formula  symmetry  method  remark  fractional change in magnetic moment per fractional change in volume  bulk modulus of elasticity [GPa]
Ni3Fe(PO4)4  Pm  r2SCAN+U  -  0.72  64.7
Zr<sub>4</sub>FeZn<sub>3</sub>  P4/mmm, #123  r²SCAN  -  2.46  113
AgCuPdO<sub>4</sub>  Imma, #74  r²SCAN  -  1.68  138
Ta<sub>3</sub>MoSe<sub>2</sub>S<sub>6</sub>  Imm2, #44  r2SCAN+rVV10  -  0.17  36.3
Nb<sub>5</sub>S<sub>8</sub>  C2/m, #12  r2SCAN+rVV10  -  2.65  63.9
Zr<sub>3</sub>Mn<sub>2</sub>Al  P4/mmm, #123  r²SCAN  -  0.84  91.9
Ba<sub>3</sub>LaPt<sub>2</sub>O<sub>9</sub>  C2/c, #15  r²SCAN  -  0.12  112
Sc<sub>4</sub>Ga<sub>3</sub>Ge  Pmm2, #25  r²SCAN  -  1.32  86.8
La<sub>3</sub>AgFe<sub>4</sub>O<sub>12</sub>  Pm, #6  r2SCAN+U  -  0.27  172
V<sub>6</sub>ZnGa<sub>2</sub>  P-1, #2  r²SCAN  -  4.74  117
sarcopside-type Fe<sub>3</sub>(PO<sub>4</sub>)<sub>2</sub>  -  r2SCAN+U  -  0.05  94.2
MoCr<sub>4</sub>Ir  F-43m, #216  r²SCAN  -  30.6  245
YCo<sub>2</sub>Ni  R-3m, #166  r²SCAN  -  0.98  129
YMnPd<sub>6</sub>  P4/mmm, #123  r²SCAN  -  0.16  146
Co<sub>2</sub>B  I4/mcm, #140  r²SCAN  -  0.73  277
Hf2Ti3In2  C2/m  r²SCAN  -  1.90  102
Mn2Pd3Al  P2/m  r²SCAN  -  0.45  143
Cr<sub>3</sub>NiB<sub>6</sub>  Amm2, #38  r²SCAN  -  2.77  237
quadruple perovskite Mn4Cu3DyO12  -  r2SCAN+U  4f moments left out  0.75  221
Nb5V3S20  Cm  r2SCAN+rVV10  -  0.90  34.1
Cu<sub>2</sub>PtF<sub>6</sub>  C2/c, #15  r2SCAN+rVV10  -  -0.08  57.7
La<sub>6</sub>Sn<sub>2</sub>Si  Amm2, #38  r²SCAN  -  3.04  48.7
Sr2CuMnO3S  P4/nmm  r²SCAN  -  0.22  99.6
ordered MnRh<sub>2</sub>Ga<sub>0.5</sub>Al<sub>0.5</sub>  P4/mmm, #123  r²SCAN  -  0.42  198